[r2SCAN meta-GGA] Ti₆CN₅ (space group P1̄): average DOS within approximately ±0.4 eV of the Fermi level = 0.383 states/eV per atom
[DFT (PBE)] L12 MnPt₃ (space group Pm3̄m), copper at the manganese position, substitution level 1/8: average DOS within approximately ±0.4 eV of the Fermi level = 0.860 states/eV per atom, spin polarization near the Fermi level = 24.64 %, total magnetic moment per cell = 29.26 Bohr magnetons, largest on-site spin moment = 3.783 Bohr magnetons
[RPBE] CoTe₂ (space group Pnnm), neutral interstitial carbon atom, 24-atom supercell: average DOS within approximately ±0.4 eV of the Fermi level = 0.695 states/eV per atom
[r2SCAN meta-GGA] cubic Laves phase HfFe₂, zinc at the iron position, substitution level 1/16: average DOS within approximately ±0.4 eV of the Fermi level = 0.563 states/eV per atom, spin polarization near the Fermi level = -14.81 %, total magnetic moment per cell = 25.6 Bohr magnetons, largest on-site spin moment = 2.323 Bohr magnetons
[DFT (PBE)] Re₂B (space group I4/mcm): average DOS within approximately ±0.4 eV of the Fermi level = 0.467 states/eV per atom
[r²SCAN+SOC] TiTaC2 (space group P4/mmm), neutral Ta vacancy, 32-atom cell: average DOS within approximately ±0.4 eV of the Fermi level = 0.243 states/eV per atom
[DFT (PBE)] ScGaAl2P4 (space group P4/mmm), under +3% of biaxial strain in the (001) plane: average DOS within approximately ±0.4 eV of the Fermi level = 0.275 states/eV per atom
[DFT (PBE)] AuLi₃ (space group Fm3̄m), nickel at the gold position, substitution level 1/8: average DOS within approximately ±0.4 eV of the Fermi level = 0.348 states/eV per atom
[DFT (PBEsol)] TiPtSi2 (space group Pmn21), Ta substituting for Ti, 25% Ta: average DOS within approximately ±0.4 eV of the Fermi level = 0.438 states/eV per atom
[DFT (PBEsol)] PtHgSn (space group F-43m): average DOS within approximately ±0.4 eV of the Fermi level = 0.428 states/eV per atom
[r2SCAN meta-GGA] FeNi3B4 (space group Pm), Mo substituting for Fe, 1 in 4: average DOS within approximately ±0.4 eV of the Fermi level = 0.320 states/eV per atom, spin polarization near the Fermi level = -7.55 %, total magnetic moment per cell = 4.678 Bohr magnetons, largest on-site spin moment = 1.790 Bohr magnetons
[r²SCAN+D3(BJ)] Ta₂Se (space group P4/nmm), neutral selenium vacancy defect, 24-atom supercell: average DOS within approximately ±0.4 eV of the Fermi level = 0.516 states/eV per atom